Compound	Symmetry	System	Theory	Remark	Result
Sm2Mo2O7	No. 88	-	r2SCAN+U	without LO-TO splitting	highest phonon wavenumber at q = 0 (without LO–TO splitting) 715 cm⁻¹
La2Zn2SbAsO2	No. 99	absolute temperature 600 K	DFT-r2SCAN	-	phonon frequency at 50% of cumulative κ_lat (grain size 100 nm) 63 cm⁻¹; phonon frequency at 90% of cumulative κ_lat (grain size 100 nm) 338 cm⁻¹
In2SnSe5	No. 1	-	r2SCAN and r2SCAN+rVV10	-	refractive index for light polarized at θ = 65° from z and φ = 96° from x 2.334; refractive index for light polarized at θ = 32° from z and φ = −124° from x 2.620; refractive index for light polarized at θ = 72° from z and φ = −3° from x 2.753
InAl3Sb4	No. 215	-	r2SCAN+rVV10	-	specific heat capacity at 300 K 0.271 J/g·K
Ag2Mn3V3O12	No. 15	-	r2SCAN+U and HSE06	-	high-frequency dielectric constant 5.05; lattice contribution to the static dielectric constant 7.51; optical index n 2.25; linear birefringence 0.146; sub-gap reflectivity R 0.148; electronic part of the polarisability (αel) 33.9 Å³ per formula unit
NaO3 (sodium ozonide)	No. 44	-	r2SCAN and HSE06	signs depend on the cell's orientation	piezoelectric charge coefficient d15 22.5 pC/N; piezoelectric charge coefficient d24 -10.3 pC/N; piezoelectric charge coefficient d31 12.5 pC/N; piezoelectric charge coefficient d32 3.8 pC/N; piezoelectric charge coefficient d33 -20.5 pC/N
covellite CuS	P63/mmc	-	HSE06+SOC	-	ratio of electrical conductivity to relaxation time at 300 K without doping 280 ×10¹⁸ per Ω m s; ratio of electrical conductivity to relaxation time at 600 K without doping 280 ×10¹⁸ per Ω m s; ratio of electrical conductivity to relaxation time at 900 K without doping 280 ×10¹⁸ per Ω m s
delafossite NdCuO2	-	-	DFT-r2SCAN	-	high-frequency dielectric constant 4.64; lattice contribution to the static dielectric constant 6.98; optical index n 2.16; linear birefringence 0.145; sub-gap reflectivity R 0.134; electronic part of the polarisability (αel) 9.02 Å³ per formula unit
CaAl2SiO6	No. 5	-	DFT-r2SCAN	-	maximum longitudinal piezoelectric stress coefficient 0.13 C m⁻²; piezoelectric coefficient d33 maximized over crystal orientation 0.7 pC/N; largest shear piezoelectric strain coefficient 1.6 pC/N; absolute hydrostatic piezoelectric constant dh 0.1 pC/N; maximum longitudinal g coefficient 9.3 mV m/N; maximum piezoelectric coupling k² for the thickness mode 0.1 %
cotunnite (lead chloride)	-	-	r2SCAN and r2SCAN+rVV10	-	highest polar longitudinal optical phonon frequency 226 cm⁻¹
PbF2	Fm-3m	electrons	HSE06+SOC	-	thermoelectric power at 300 K and a carrier density of 1e+18 cm⁻³ -587 uV/K; thermoelectric power at 300 K and a carrier density of 1e+19 cm⁻³ -389 uV/K; thermoelectric power at 300 K and a carrier density of 1e+20 cm⁻³ -199 uV/K; thermoelectric power at 300 K and a carrier density of 1e+21 cm⁻³ -59 uV/K
Ge3SeS2	No. 11	absolute temperature 300 K	r2SCAN+rVV10	-	50% quantile of the κL-weighted phonon frequency distribution 56 cm⁻¹; 90% quantile of the κL-weighted phonon frequency distribution 108 cm⁻¹
Ba6IrP2Br3	No. 12	-	r2SCAN+rVV10	-	1D u_rms(Ba) at 0 K 0.041 angstrom; 1D u_rms(Ir) at 0 K 0.041 angstrom; 1D u_rms(P) at 0 K 0.056 angstrom; 1D u_rms(Br) at 0 K 0.054 angstrom
YMnGeO5	No. 2	absolute temperature 300 K	r2SCAN+U	-	median mean free path of heat carriers 15 nm; median phonon group velocity (heat-carrying modes) 3.1 km/s; median relaxation time of heat-carrying phonons 4.7 ps
layered perovskite RbLaNb2O7	No. 74	hole transport	r2SCAN+SOC	The holes are so heavy that they may hop rather than move in bands, which the calculation assumes	maximum power factor divided by relaxation time at 300 K 8.1 ×10¹⁰ W/(m K² s); maximum power factor divided by relaxation time at 600 K 12 ×10¹⁰ W/(m K² s); maximum power factor divided by relaxation time at 900 K 15 ×10¹⁰ W/(m K² s)
TeS	No. 1	-	r2SCAN and r2SCAN+rVV10	signs depend on the cell's orientation	EO coefficient r11 -19.2 pm/V; EO coefficient r22 9.82 pm/V; EO coefficient r21 7.54 pm/V; EO coefficient r62 7.12 pm/V; EO coefficient r53 -4.04 pm/V; EO coefficient r61 3.64 pm/V